Simulation summary

[transition-state theory on r2SCAN+rVV10] amorphous HfO2 surface bearing 6.7 OH groups per nm², H2O adsorbed on a full inhibitor layer of iodoethane (bound by EtI → C2H5* + I*; 1.7 per nm²), 1.19 nm² cell (remark: this method missed its lab check on layers' densities and losses; one patch of a glass that a learned potential made): Arrhenius desorption activation energy of the intact molecule at 250 °C = 0.77 eV, log10(A_des / s⁻¹) for molecular desorption at 250 °C = 16.2, base-10 logarithm of the rate constant for desorption of the intact molecule in s⁻¹ at 150 °C = 6.9, base-10 logarithm of the rate constant for desorption of the intact molecule in s⁻¹ at 250 °C = 8.7, base-10 logarithm of the rate constant for desorption of the intact molecule in s⁻¹ at 350 °C = 9.9, base-10 logarithm of the rate constant for desorption of the intact molecule in s⁻¹ at 450 °C = 10.7